Simulation summary

formula	space group	theory	remark	result
cubic perovskite BaMoO<sub>3</sub>	Pm-3m	r2SCAN+rVV10	-	maximum atomic magnetic moment μ<sub>max</sub> 0.80 Bohr magnetons; saturation magnetization 0.00 T; Fermi-level spin polarization magnitude 0.00 %; energy of the lowest non-ferromagnetic order relative to the ferromagnetic state -102 meV per magnetic atom
Fe4Sb2O(CO2)2F20	P1	r2SCAN+U+rVV10	-	maximum atomic magnetic moment μ<sub>max</sub> 3.97 Bohr magnetons; saturation magnetization 0.00 T; energy of the lowest non-ferromagnetic order relative to the ferromagnetic state -159 meV per magnetic atom
Na<sub>2</sub>In<sub>3</sub>ZrTe<sub>6</sub>	R-3m	r2SCAN+rVV10	the magnetic order is undecided	maximum atomic magnetic moment μ<sub>max</sub> 0.56 Bohr magnetons; saturation magnetization 0.03 T; Fermi-level spin polarization magnitude 26 %; energy of the lowest non-ferromagnetic order relative to the ferromagnetic state 0.0 meV per magnetic atom
Sm<sub>2</sub>NiTiO<sub>6</sub>	P2<sub>1</sub>/c	r2SCAN+U	4f moments left out	maximum atomic magnetic moment μ<sub>max</sub> 1.64 Bohr magnetons; saturation magnetization 0.00 T; energy of the lowest non-ferromagnetic order relative to the ferromagnetic state -63.7 meV per magnetic atom
vanadium monohydride	Cccm	r2SCAN	-	maximum atomic magnetic moment μ<sub>max</sub> 1.14 Bohr magnetons; Fermi-level spin polarization magnitude 0.00 %
Gd<sub>2</sub>Be<sub>3</sub>W<sub>2</sub>O<sub>12</sub>	I4<sub>1</sub>/acd	r2SCAN	the magnetic order is undecided	maximum atomic magnetic moment μ<sub>max</sub> 6.85 Bohr magnetons; saturation magnetization 0.00 T; energy of the lowest non-ferromagnetic order relative to the ferromagnetic state 0.0 meV per magnetic atom
FeCo<sub>3</sub>	Fm-3m	r2SCAN	-	maximum atomic magnetic moment μ<sub>max</sub> 2.94 Bohr magnetons; saturation magnetization 2.24 T; Fermi-level spin polarization magnitude 71 %; energy of the lowest non-ferromagnetic order relative to the ferromagnetic state 290 meV per magnetic atom
TiCoB	Cmcm	PBEsol	-	maximum atomic magnetic moment μ<sub>max</sub> 1.39 Bohr magnetons; saturation magnetization 0.51 T; Fermi-level spin polarization magnitude 54 %; energy of the lowest non-ferromagnetic order relative to the ferromagnetic state 15 meV per magnetic atom
Na<sub>4</sub>NpO<sub>5</sub>	I4/m	r2SCAN+U	-	maximum atomic magnetic moment μ<sub>max</sub> 1.02 Bohr magnetons; saturation magnetization 0.00 T; energy of the lowest non-ferromagnetic order relative to the ferromagnetic state -3 meV per magnetic atom
Li<sub>3</sub>MgNiO<sub>2</sub>F<sub>3</sub>	I4mm	r2SCAN	-	maximum atomic magnetic moment μ<sub>max</sub> 1.59 Bohr magnetons; saturation magnetization 0.00 T; energy of the lowest non-ferromagnetic order relative to the ferromagnetic state -128 meV per magnetic atom
Ti5N4	I4/m	r2SCAN	the magnetic order is undecided	maximum atomic magnetic moment μ<sub>max</sub> 0.15 Bohr magnetons; saturation magnetization 0.00 T; Fermi-level spin polarization magnitude 0.00 %; energy of the lowest non-ferromagnetic order relative to the ferromagnetic state -3 meV per magnetic atom
caesium superoxide	Immm	HSE06+D3	the magnetic order is undecided	maximum atomic magnetic moment μ<sub>max</sub> 0.31 Bohr magnetons; saturation magnetization 0.17 T; energy of the lowest non-ferromagnetic order relative to the ferromagnetic state -0.1 meV per magnetic atom
MgFe<sub>2</sub>As<sub>2</sub>	P4<sub>2</sub>/nmc	r2SCAN	-	maximum atomic magnetic moment μ<sub>max</sub> 2.96 Bohr magnetons; saturation magnetization 0.00 T; energy of the lowest non-ferromagnetic order relative to the ferromagnetic state -244.6 meV per magnetic atom
Fe<sub>2</sub>Ga<sub>2</sub>AlN<sub>5</sub>	I-4m2	r2SCAN	-	maximum atomic magnetic moment μ<sub>max</sub> 3.28 Bohr magnetons; saturation magnetization 0.00 T; energy of the lowest non-ferromagnetic order relative to the ferromagnetic state -681 meV per magnetic atom
niobium(III) iodide	Pmmn	r2SCAN+rVV10	-	maximum atomic magnetic moment μ<sub>max</sub> 0.58 Bohr magnetons; saturation magnetization 0.00 T; energy of the lowest non-ferromagnetic order relative to the ferromagnetic state -12 meV per magnetic atom
CuMgVO<sub>4</sub>(OH)	P2<sub>1</sub>2<sub>1</sub>2<sub>1</sub>	r2SCAN	-	maximum atomic magnetic moment μ<sub>max</sub> 0.68 Bohr magnetons; saturation magnetization 0.13 T; energy of the lowest non-ferromagnetic order relative to the ferromagnetic state 1 meV per magnetic atom